DFT results

HfO2 (Pca21), F on O's site next to Sr on Hf's site, in its lowest form at each charge by HSE (remark: not checked against measurements) -> hydrostatic strain-induced shift in formation energy for charge state q = -1 at ΔV/V = -1.5%, with EF at the valence band maximum 279 meV, hydrostatic strain-induced shift in formation energy for charge state q = -1 at ΔV/V = +1.5%, with EF at the valence band maximum -270 meV, formation enthalpy change of the defect in charge state -1 with -2% equibiaxial strain in the (001) plane, Fermi energy at the valence-band edge 432 meV, formation enthalpy change of the defect in charge state -1 with +2% equibiaxial strain in the (001) plane, Fermi energy at the valence-band edge -448 meV, ΔEf (q = -1, EF = E_VBM) at -1% strain under uniaxial stress along [100] 54 meV, ΔEf (q = -1, EF = E_VBM) at +1% strain under uniaxial stress along [100] -54 meV
silylated α-cristobalite SiO2(101) (OSiMe3 coverage 2.4 nm⁻², OH coverage 2.4 nm⁻²), those unreacted O-H bonds that were held in place (3 per cell) around the step O-H* + SiMe3(NMe2) → O-SiMe3* + HNMe2, 1.6 nm² cell by finite-field PBEsol (remark: not checked against measurements; one of several forms of this termination; each bond is taken as a local mode) -> total IR intensity of their stretching modes before the reaction step (electric field normal to the surface) 28 km/mol
the reaction Ir(acac)(CO)2* → Ir(CH3C(O)CC(CH3)O)(CO)2* + H* on Ir(111) precovered with 5.0 C2H5 per nm², 1.61 nm² cell, acac: acetylacetonate by RPBE//rev-vdW-DF2 (remark: the barrier may be too low, as DFT didn't follow the whole path; DFT didn't follow the whole path; the reactant is unbound in this method, so this means little) -> ETS − EIS, with the adsorbed reactant as initial state 1.87 eV
hydroxylated α-Al2O3(0001) (15.3 bridging OH/nm²), C atom (bonded to H, 2 C and La; one of 15 alike) of intact adsorbed LaCp3, coverage 0.73 per nm² by r2SCAN ΔSCF on r2SCAN+rVV10 geometries (remark: not checked against measurements) -> initial-state part of the C 1s shift (relative to C bonded to H, 2 C and La in gaseous LaCp3) -0.71 eV